According to r²SCAN+rVV10 with HSE06 band edges, C2/m As2Te3(100) on P4/nmm BaZrN2(001) has a valence band offset (As$_2$Te$_3$ relative to BaZrN$_2$) of -0.0859 eV and a conduction band offset (As$_2$Te$_3$ relative to BaZrN$_2$) of -1.40 eV.
At the r²SCAN+rVV10 with HSE06 band edges level, P63/mmc TlInS2(10-12) on P4mm BaTiO3(100), fit 2 shows a valence band offset (TlInS$_2$ relative to BaTiO$_3$) of 1.66 eV and a conduction band offset (TlInS$_2$ relative to BaTiO$_3$) of -0.837 eV.
According to r²SCAN+rVV10 with HSE06 band edges, a SrMoO$_4$(001)/SrWO$_4$(001) heterostructure has a valence band offset (SrMoO$_4$ relative to SrWO$_4$) of 0.0580 eV and a conduction band offset (SrMoO$_4$ relative to SrWO$_4$) of -0.709 eV.
At the r²SCAN+rVV10 with HSE06 band edges level, I4/mmm Ca4Bi2O(001) on P-3m1 ZrSe2(0001) shows a valence band offset (Ca$_4$Bi$_2$O relative to ZrSe$_2$) of 1.22 eV and a conduction band offset (Ca$_4$Bi$_2$O relative to ZrSe$_2$) of 1.30 eV.